Calculated properties

Formula  Case  Method  Remark  Result
aqueous cleavage of the Si-Cl bond of Si(OSiH3)2(OH)-Cl (a cluster model of SiO2 with leftover Cl) by water (helped by HF)  3 further explicit waters, etchant at 1 mol/L, associative path  LC-ωPBE-D3(BJ)/SMD//B3LYP-D4  this method missed its lab check  Gibbs energy of the reactant complex relative to the separated reactants (25 °C) 25.6 kJ/mol; Gibbs energy of the first transition state relative to the separated reactants (Si-O forms and H transfer, 25 °C) 52.0 kJ/mol; Gibbs energy of the intermediate relative to the separated reactants (adduct, 25 °C) 41.3 kJ/mol; Gibbs energy of the second transition state relative to the separated reactants (Si-Cl breaks and H transfer, 25 °C) 49.6 kJ/mol; Gibbs energy of the product complex relative to the separated reactants (25 °C) -7.9 kJ/mol
breaking of the Si-N bond by F⁻(aq) in silicon nitride modeled as the cluster SiF3-N(SiH3)2  3 further explicit waters, etchant at 1 mol/L, associative path  r2SCAN-D4/SMD//B3LYP-D4  this method missed its lab check  Gibbs energy of the reactant complex relative to the separated reactants (25 °C) 35.6 kJ/mol; Gibbs energy of the first intermediate relative to the separated reactants (adduct, 25 °C) -30.3 kJ/mol; Gibbs energy of the second transition state relative to the separated reactants (Si-O forms, 25 °C) -9.5 kJ/mol; Gibbs energy of the second intermediate relative to the separated reactants (adduct, 25 °C) -19.3 kJ/mol; Gibbs energy of the third transition state relative to the separated reactants (3 H transfers, 25 °C) 12.1 kJ/mol; Gibbs energy of the third intermediate relative to the separated reactants (adduct, 25 °C) -34.2 kJ/mol